Compound	System	Functional	Remark	Result
otherwise H-saturated Si(110) surface	band of the Si-H stretch of SiH bonded to three Si (3 modes per cell) at the reacting site after the step BH3(g) → BH2* + H* (at two bonded surface atoms (bare Si and bare Si)), 1.3 nm² cell	r2SCAN+rVV10	the product may have lower forms	intensity-weighted band center in the harmonic approximation 2155 cm^-1; anharmonic frequency (Morse estimate) 2076 cm^-1; vibrational wavenumber in the harmonic approximation with hydrogen exchanged for deuterium 1550 cm^-1
α-cristobalite SiO₂(101) with a single-silanol density of 4.9 nm⁻²	band of the Si-O stretch of O bonded to Hf and Si (mixed with the Hf-O stretch of O bonded to Hf and Si; one mode per cell) at the reacting site before the step O-HfCl3* + NH3 → O-HfCl2(NH2)* + HCl (earlier: HfCl4 binds at O-H and loses Cl as HCl), 1.6 nm² cell	rev-vdW-DF2	such values missed their lab check in r2SCAN+rVV10	harmonic normal-mode frequency 997 cm^-1